Computed values

In2Hf2O7 (#12)
functional: BLYP
volume: 16.2 Å³ per atom

Ti6Al2N (#225)
functional: WC
density of states within about 0.2 eV of the Fermi level: 1.357 states/eV per atom

CsAuO2 (#63)
functional: r2SCAN+D3(BJ)-ATM
mean electronic relative permittivity: 3.416
long-wavelength refractive index (mean over directions): 1.848

SrCO3 (#160), uniaxial strain ε = +0.75% along [0001]
functional: PBE0-1/3
calculated band gap: 7.84 eV

CuZnGa (#189)
functional: PET-OMat-S (machine-learned potential)
elastic constant C44: 12.62 GPa
Poisson's ratio (Hill average): 0.378

CdAlGaSe3Te (#1), (100) in-plane biaxial strain of +3%, no out-of-plane cell relaxation
functional: DFT (LDA)
energy relative to the unstrained cell: 13.56 meV/atom
mean in-plane stress, positive in tension: 2.571 GPa

TaMoIr2 (Pmmm)
functional: MACE-MPA-0 (machine-learned potential)
volume: 15.6 Å³ per atom

TaW3 (#71)
functional: PET-OMAD-S (machine-learned potential)
volume: 16.1 Å³ per atom

In3GaAl2Sb6 (#25)
functional: mBEEF
remark: doubtful: it includes the strain energy of another functional's geometry
energy of formation: -0.21 eV per atom

W2CoIr3 (#166)
functional: DFT (PBEsol)
remark: not the ground state
volume: 14.3 Å³ per atom

MoNi (#11)
functional: hybrid DFT (HSE06)
calculated band gap: 0.00 eV

cubic double perovskite Sr2MnWO6 (Fm-3m)
functional: PBEsol+U+SOC
net moment: 0.50 μB per atom